DFT results

We ran rev-vdW-DF2//r²SCAN+rVV10 on the reaction Cl(g) → Cl(surface) on TiN(111), with a full layer of O in the places of the next N, after adsorbing 19.4 Cl per nm² (cell area 0.93 nm²) (remark: not checked against measurements; a rebuilt layer, which a real surface needn't reach) and found that its mean reaction energy (from zero up to this coverage) is -2.48 eV.

We ran HSE06//r²SCAN+rVV10 on the reaction O(surface) + 2 HF(g) → 2 F(surface) + H2O(g) on fluorinated bixbyite In<sub>2</sub>O<sub>3</sub> (111) surface, 3.4 bridging fluorine atoms per nm², after replacing 1.7 O per nm² by 2 F each (cell area 1.78 nm²) (remark: not checked against measurements) and found that its mean reaction energy (from zero up to this coverage) is -1.22 eV and its mean reaction energy (from 1.1 per nm² up to this coverage) is -1.29 eV.

We ran RPBE//r²SCAN+rVV10 on the reaction HF(g) → HF(surface, split or whole) on initially bare monoclinic ZrO<sub>2</sub> (-111) surface at a HF coverage of 1.5 nm⁻² (cell area 1.33 nm²) (remark: not checked against measurements) and found that its mean reaction energy (from zero up to this coverage) is -1.31 eV and its mean reaction energy (from 0.8 per nm² up to this coverage) is -1.27 eV.

We ran r²SCAN+rVV10 on the reaction NH2(surface) + 1/2 Br2(g) → Br(surface) + 1/2 N2(g) + H2(g) on AlN(0001) (initially 0.75 ML NH<sub>2</sub> + 0.25 ML NH<sub>3</sub> filling the Al top sites) with 9.0 Br atoms per nm² in place of NH<sub>2</sub> (cell area 1.00 nm²) (remark: not checked against measurements; a rebuilt layer, which a real surface needn't reach; the polar slab has an unscreened field) and found that its mean reaction energy (from zero up to this coverage) is 0.07 eV.